Computed values

MnFePtNi9 (P4mm) by SCAN => net magnetic moment μ 1.13 Bohr magnetons per atom